compound & system & theory & remark & log10 of the uptake rate on W(110) over that on SiO2 (250 °C) \\
\hline
clean W(110) vs. amorphous SiO$_{2}$ with 4.1 OH/nm² & initial uptake of MoOCl4 after the inhibitor bis(dimethylamino)dimethylsilane (100 Pa; a layer with a one-molecule gap in each cell wherever it stays), 10 Pa precursor partial pressure & transition-state theory on r2SCAN+rVV10 (no better than guessing on published processes) & this method missed its lab check on sticking probabilities; first steps on ideal surfaces, not a film's selectivity; one patch of a glass that a learned potential made; the slab has a lower form; this approach missed its lab check on selectivity; uptake on W(110) may be too high & 5.2 \\